Calculated properties

crystal, symmetry, functional, remark, top zone-centre optical mode [cm-1]
CrAl12, Im-3, MACE-MPA-0 (machine-learned potential), without LO-TO splitting, 288
IrPdSi2, P21/m, PET-OMat-S (machine-learned potential), without LO-TO splitting, 407
Zn₅Cu₆Ge, "P2/m, no. 10", PET-OMat-S (machine-learned potential), without LO-TO splitting, 215
Al₂GaIn₂As₅, "Imm2, no. 44", PBEsol, without LO-TO splitting, 365
Rh₃Cr₂, "I4/mmm, no. 139", PET-OMat-S (machine-learned potential), without LO-TO splitting, 277
Ca3Ir2Zn3, Cmcm, PBEsol, without LO-TO splitting, 234
AgIrMoW, "Pmma, no. 51", PBEsol, without LO-TO splitting, 237
GaPdRuZr, "I4̄m2, no. 119", PET-OMat-S (machine-learned potential), without LO-TO splitting, 213
Mn4GaAl, Cmmm, SevenNet-l3i5 (machine-learned potential), doubtful: it relaxed to a cell whose proportions differ from the given one's by over 8%; without LO-TO splitting, 315
Ga₂Au₂Y, "P4/nmm, no. 129", PET-MAD-S 1.6 (machine-learned potential), without LO-TO splitting, 237
FeTiSi, "Pnma, no. 62", MACE-MPA-0 (machine-learned potential), without LO-TO splitting, 428
AlAgAu₄Mg₂, "R3̄m, no. 166", PET-MAD-S 1.6 (machine-learned potential), without LO-TO splitting, 260
HgZn4S2Te3, R3m, PET-MAD-S 1.6 (machine-learned potential), without LO-TO splitting, 318
AlTl₂NaF₆, "Fm3̄m, no. 225", PET-MAD-S 1.6 (machine-learned potential), without LO-TO splitting, 551
Al₅Cu₃Co, "I4̄m2, no. 119", PBEsol, without LO-TO splitting, 361
PtCo₃Fe, "P2₁/m, no. 11", EAM (force field), without LO-TO splitting, 287